- rhombohedral NbLiCl6 in R-3, Ti-for-Nb substitution: r²SCAN+rVV10 with HSE06 band edges (remark: The perfect crystal gains by a distortion that a defect or a carrier set off in another calculation, so it is probably unstable at 0 K, and these numbers are for the undistorted form) number of unpaired spins in charge state +1 0.00, number of unpaired spins in charge state 0 1, number of unpaired spins in charge state -1 0.00
- (100) orthorhombic ordered Ga0.5Al0.5N surface in Pmc2_1, outermost layer GaN, subsurface AlN, from the bulk band edges: HSE06 electron affinity 2.38 eV
- (10-1) monoclinic Mg6SeS5 surface in C2/m, outermost layer Mg6SeS5, subsurface Mg6SeS5: r2SCAN E_CBM − E_SS (lowest unoccupied surface state) 0.14 eV, directionally averaged tensile surface stress 1.7 N/m
- orthorhombic Ca4As3 in Pbam: r²SCAN+rVV10 with HSE06 band edges n-type doping limit below the CBM -0.48 eV
- (20-1) monoclinic SnCdCu2SeS3 surface in Cm, outermost layer CdSnS2, subsurface Cu2SeS, from the bulk band edges: HSE06 electron affinity 4.47 eV
- orthorhombic BeZn2O3 in Imm2, Li-for-Zn substitution: r²SCAN with HSE06 band edges (remark: further charges may be stable) emission FWHM at 300 K for electron capture in charge state 0 0.69 eV
- rhombohedral Sr2OCN2 in R-3m, O on the N site, at the defect's most favorable μ limit: r²SCAN with HSE06 band edges formation energy at the VBM for charge state +1 -0.90 eV, formation energy at the VBM for charge state 0 2.42 eV, formation energy at the VBM for charge state -1 5.10 eV, formation energy at the VBM for charge state -2 9.87 eV, formation energy at the VBM for charge state -3 15.03 eV
- orthorhombic InAsSe3 in Cmc2_1, H interstitial, at the defect's most favorable μ limit: r²SCAN+rVV10 with HSE06 band edges defect formation energy at mid-gap 1.23 eV
- La3Gd5O12 in I212121, (101) surface, ending in O over GdO, La2O2, GdO, O and LaO2, from the bulk band edges: r2SCAN ionization energy 4.62 eV
- (201) orthorhombic ordered LaAs0.25P0.75 surface in Cmmm, outermost layer La4AsP3, subsurface La4AsP3: r²SCAN+rVV10 work function Φ 3.81 eV
- IrF3 in R-3c: r²SCAN with HSE06 band edges n-type doping limit below the CBM 0.64 eV
- cubic Sc2O3 in Ia-3, F on O's site next to Zr on Sc's site: r2SCAN lowest energy found at a separation of 4.65 Å relative to the nearest-neighbor pair (charge state +2) -0.30 eV, lowest energy found at a separation of 4.8 Å relative to the nearest-neighbor pair (charge state +2) -0.25 eV
- (001) tetragonal Zr3Ge surface in P4_2/n, outermost layer Zr (out of ZrGe), subsurface Ge (out of ZrGe), Zr, Zr, Zr, Zr, ZrGe, ZrGe and Zr: r2SCAN surface energy γ 1.78 J/m2
- orthorhombic ZrSrO3 in Cmcm: r2SCAN ΔE_f -3.58 eV/atom [measured: ZrSrO3 (Pnma): formation enthalpy -3.665 eV/atom (298 K)]
- (10-11) rhombohedral Bi10Se3 surface in R-3m, outermost layer Se, subsurface Bi and Bi: r²SCAN+rVV10 work function Φ 4.25 eV
- (100) tetragonal Ga2PtNiLa surface in P4/nmm, outermost layer Ga2PtNiLa, subsurface Ga2PtNiLa: r2SCAN outward shift δz of outer La atoms with respect to mid-slab -0.23 Å, outward shift δz of outer Ni atoms with respect to mid-slab -0.33 Å, outward shift δz of outer Pt atoms with respect to mid-slab -0.06 Å, outward shift δz of outer Ga atoms with respect to mid-slab 0.10 Å
- rock-salt CdO, Li-for-Cd substitution, at the defect's most favorable μ limit: r²SCAN with HSE06 band edges (remark: further charges may be stable) formation energy at the VBM for charge state +1 1.77 eV, formation energy at the VBM for charge state -1 1.94 eV
- (0001) trigonal PtSrSbO6 surface in P312, outermost layer a half layer of Sr, subsurface 3 O: r2SCAN directionally averaged tensile surface stress -0.9 N/m
- kalininite (Cr2ZnS4): r2SCAN Zn–S nearest-neighbor distance 2.33 Å, Cr–S nearest-neighbor distance 2.41 Å
- α-Bi2Mg3, Cu-for-Mg substitution, Wyckoff 2d, x = 1/3, y = 2/3, z = 0.37, chemical potentials most favourable to this defect: r²SCAN+rVV10 with HSE06 band edges defect formation energy at mid-gap 0.67 eV
- tetragonal PtSm2BaO5 in P4/mbm, Sm on the Pt site, at the defect's most favorable μ limit: r²SCAN with HSE06 band edges defect formation energy at mid-gap 3.16 eV
- (11-22) hexagonal Sc5Ge3S surface in P6_3/mcm, outermost layer Ge, subsurface 2 Sc: r2SCAN directionally averaged tensile surface stress 1.2 N/m
- tetragonal AlMg2CuSe4 in I-42m: r2SCAN cell volume per atom 23.9 Å^3/atom
- (001) orthorhombic Ti2NiO5 surface in Cmcm, outermost layer a half layer of NiO, subsurface O: r²SCAN+U surface energy γ 1.03 J/m2